First-principles data

| Formula | Space group | Case | Functional | Remark | Result | lab value |
|---|---|---|---|---|---|---|
| Cd3SSe2 | #156 | Sb_Cd defect (site 6 of 6), 1 of 18 replaced | r²SCAN | doubtful: the moment doesn't fit the electron count, so bands are partly filled on this k-mesh | total magnetic moment per cell 0.778 μB; largest on-site spin moment 0.184 μB | - |
| FeNi3(100) surface | #59 | slab thickness = 8.1 Å | EAM (force field) | - | surface energy σ 1.57 J m-2 | - |
| Cu2GaScO4 | P-3m1 | neutral Cu-on-Sc antisite, 32-atom cell | PBEsol | - | average outward movement of the atoms coordinating the defect site -0.020 Å; maximum atomic displacement in the host lattice 0.049 Å | - |
| Y2ScGaN4 | Cm | (010) surface, 6.5 Å film | r²SCAN | - | electron affinity (EA) 1.78 eV | - |
| Ti | - | slab cut parallel to the (0001) plane, roughly 9 Å in thickness, outermost Ti sites occupied by Ag | PBE | - | electron work function 3.88 eV | - |
| D022 Al3Ti(100) surface | - | slab thickness = 3.8 Å | PBEsol | - | average nearest-neighbor distance ⟨dNN⟩ 2.684 Å; distance between the top and bottom atomic planes of the slab 2.058 Å; minimum interatomic distance 2.670 Å | - |
| B27 TiSi | - | - | WC | doubtful: it includes the strain energy of another functional's geometry | ΔHf -0.84 eV/atom | formation enthalpy -39.2 kcal/mol, or -0.85 eV/atom (orthorhombic) |
| AgCuO | #67 | - | PBE | - | theoretical band gap 0.25 eV | - |
| Sr3P4 | Fdd2 | - | MACE-MPA-0 (machine-learned potential) | - | ΔHf -0.94 eV/atom | - |
| HfZrO4 | Pc | (010) surface, 15.7 Å film | PBEsol | - | theoretical minimum direct band gap 3.776 eV | - |
| AlGaInP3 | #156 | neutral P_Ga defect, relative to the pure elements, supercell of 24 atoms | PET-OMAD-S (machine-learned potential) | - | formation enthalpy 2.01 eV | - |
| Al2InN3 | #36 | - | r²SCAN | - | a 3.229 Å; b-axis lattice constant 17.18 Å; c-axis lattice parameter 5.152 Å | - |
| TiMoC | P3m1 | - | PBE | - | elastic stiffness c44 13.69 GPa | - |
| InGaAs2 | Cm | - | PBE | - | minimum interatomic distance 2.494 Å | - |
| TiSiC2 | #186 | neutral Vac_C defect (next to 3 Si and 1 Ti), relative to the pure elements, supercell of 32 atoms | MACE-MPA-0 (machine-learned potential) | - | formation enthalpy 1.18 eV | - |
| AgBi2S3Br | P21/m | (010) surface, 8.0 Å film | PBEsol | - | electron affinity (EA) 4.34 eV | - |
| InOCl | #59 | nanosheet, 1L nanosheet | PBE+D3 | - | theoretical minimum direct band gap 2.867 eV | - |
| ZrHf2Se3Te3 | #8 | nanosheet, N = 2 layers | PBE+D3(BJ) | - | cleavage energy Ecl 0.49 J m-2 | - |
| 1T-PtSe2 | P-3m1 | sheet, 1 layer | LDA | - | theoretical minimum direct band gap 1.515 eV | - |
| VNbO5 | #9 | - | r²SCAN | doubtful: it includes the strain energy of another functional's geometry | ΔHf -2.66 eV/atom | - |
| TaSiC2 | P3m1 | (11-20) surface, 9.7 Å film | PBEsol | - | D(E) averaged from about 0.2 eV below to about 0.2 eV above EF 0.311 states/eV per atom | - |
| defect stannite Ga2ZnS4(101) surface | - | slab thickness = 9.3 Å | HSE06+D4 | - | ionization potential 7.01 eV | - |
| MnZnS2 | P4/mmm | (110) surface, 4.9 Å film | LDA | - | D(E) averaged from about 0.2 eV below to about 0.2 eV above EF 0.347 states/eV per atom; near-EF spin polarization -29.63 %; largest on-site spin moment 3.826 μB | - |
| SnO2 | - | P_O defect in a sheet, x_P = 7.14% | r²SCAN | - | total magnetic moment per cell 1 μB; largest on-site spin moment 0.326 μB | - |